Formula  Symmetry  System  expt.  Functional  Remark  Theoretical band gap [eV]
rhombohedral La$_4$Ir$_2$Te  R$\bar{3}$m  -  -  r²SCAN+D4  -  0.00
orthorhombic Sc$_3$TaO$_7$  C222$_1$  -  -  DFT-HSE06  -  5.09
rhombohedral Ba$_2$MnRuO$_6$  R$\bar{3}$m  -  -  DFT-HSE06  -  1.67
hexagonal Sr$_4$Nb$_2$O$_9$  P6$_3$/m  -  -  DFT-r2SCAN  -  4.34
monoclinic Be$_2$Si$_2$SbP$_3$  C2  -  -  DD-RSH-CAM with spin-orbit coupling  -  1.34
orthorhombic HfPt$_3$  Pmmn  -  -  DFT-r2SCAN  -  0.00
monoclinic Ag$_2$MgGeSe$_2$S$_2$  C2  -  -  DFT-HSE06  -  1.58
monoclinic Y$_3$Cu$_4$W$_8$SbO$_{32}$  C2  -  -  DFT-HSE06  -  2.36
tetragonal K$_7$Au$_3$O$_2$  I4/mmm  -  -  G0W0 with spin-orbit coupling  -  1.81
triclinic Cu$_{16}$InGa$_{15}$Te$_{16}$S$_{16}$  P1  -  -  r²SCANh  -  1.57
cubic Sc$_4$C  Pm$\bar{3}$m  NSP calculation  -  DFT-r2SCAN  -  0.00
rhombohedral CdAl$_4$P$_4$Se  R3m  -  -  DFT-HSE06  -  2.24
tetragonal HgBeSe$_2$  I$\bar{4}$2d  -  -  DFT-HSE06  -  1.89
CdZnTe2  I-42d  -  -  DFT-HSE06  -  1.85
orthorhombic K$_2$SiN$_2$  Ibam  -  -  DFT-HSE06  -  3.22
triclinic Ca$_7$Nb$_8$VF$_{48}$  P$\bar{1}$  -  -  DFT-r2SCAN  -  0.59
tetragonal Ca$_3$Ga$_2$Sn$_3$O$_{12}$  I4$_1$/acd  -  -  DFT-HSE06  -  3.94
hexagonal Ti$_4$In$_3$  P6$_3$/m  -  -  DFT-r2SCAN  -  0.00
Ag2SiSe3  Cmc21  -  -  DD-r²SCANH with spin-orbit coupling  -  1.69
rhombohedral Ca$_7$ZnZr$_8$(BO$_3$)$_{16}$  R$\bar{3}$  -  -  PBE0  -  7.06
rhombohedral HfGeSe$_3$  R$\bar{3}$  -  -  G0W0 with spin-orbit coupling  -  1.09
monoclinic Cu$_2$CdSnTeSe$_3$  Cm  -  -  DFT-HSE06  -  0.58
tetragonal ordered ZnTe$_{0.8}$Se$_{0.2}$  I$\bar{4}$  -  -  DFT-HSE06  -  2.27
Ni2 P2 Sm1  I4/mmm  -  -  DFT-r2SCAN  4f levels left out  0.00
triclinic Sr$_{15}$CdIn$_{16}$O$_{40}$  P1  -  -  r²SCANh  -  2.09
tetragonal MgGaAlTe$_4$  I$\bar{4}$  -  -  DFT-r2SCAN  -  1.81
tetragonal Sr$_8$Pd$_{23}$RuO$_{32}$  I$\bar{4}$m2  -  -  DFT-HSE06  -  0.00
monoclinic Ag$_2$Al$_2$Te$_3$S  C2  -  -  DD-r²SCANH with spin-orbit coupling  -  2.38
stibioclaudetite (SbAsO$_3$)  P2$_1$/c  -  -  DFT-HSE06  -  4.50
Sr8Hf7ZrN16  C2/m  -  -  r²SCANh  -  1.18
stannite-type Cu$_2$ZnSiS$_4$  -  -  Cu2ZnSiS4 (wurtz-stannite, Pmn21): band gap = 2.97 eV (300 K, indirect)  DD-r²SCANH with spin-orbit coupling  -  2.78
MnP-type PdSi  -  -  band gap = 0 eV (B31, a metal, no gap)  DFT-PBEsol  -  0.00